Computed values

* Nb_Mo in a-Mo2C, avg. over sites: RPBE on r²SCAN geometries (remark: not checked against measurements; a learned potential made the glass; sites were chosen for an easy hop of the host's atom) binding energy to a neighboring Mo vacancy (positive = attractive) 0.10 eV, vacancy-mediated migration barrier into an adjacent Mo vacancy 0.74 eV, difference in vacancy-mediated diffusion activation energy from Mo self-diffusion, taken as barrier difference less vacancy binding energy -0.34 eV